Within r2SCAN+rVV10, I-42m Cu2ZnGeSe4(001) on P63/mmc WSe2(0001) is found to have a work of separation of 0.350 J/m², a shortest distance across of 2.52 Å and an interface dipole of 0.444 eV.
Within r2SCAN+rVV10, V₃S (110) [I4̄2m]/Al (100) [Fm3̄m], lattice match 2 is found to have a work of separation of 2.59 J/m², a shortest distance across of 2.50 Å and a contact potential of -0.758 eV.
Within r2SCAN+rVV10, Pnma Ba3GeO(010) on Fm-3m SrO(100) is found to have a work of separation of 0.684 J/m², a shortest distance across of 2.43 Å and an interface dipole of 0.599 eV.
ThSe (100) [Fm3̄m]/Cu (100) [Fm3̄m], lattice match 2 was studied in r2SCAN+rVV10, where its work of separation equals 1.54 J/m², its shortest distance across equals 2.61 Å and its contact potential equals -1.50 eV.